Simulation summary

Crystal  Space group  Theory  Remark  Highest phonon wavenumber at q = 0 (without LO–TO splitting) [cm⁻¹]
Mg₂GeSiN₄  Pmn2₁  hybrid DFT (HSE06)  without LO-TO splitting  887
Al2Te4O11  P21/c  hybrid DFT (HSE06)  without LO-TO splitting  866
wolframite-type ScNbO₄  -  hybrid DFT (HSE06)  without LO-TO splitting  837
orthorhombic CaZrO3  Pnma  DFT (r2SCAN)  without LO-TO splitting  770